{"compound": "trimethylsilylated α-cristobalite SiO₂(101) (2.4 OSiMe3/nm², 2.4 OH/nm²)", "system": "band of the O-H stretch of OH bonded to Si (one mode per cell) at the reacting site before the step O-H* + SiMe3(NMe2) → O-SiMe3* + HNMe2, 1.6 nm² supercell", "method": "rev-vdW-DF2", "remark": "not checked against measurements; one of several forms of this termination", "I_IR per cell (E ⊥ surface) [km/mol]": 3.7}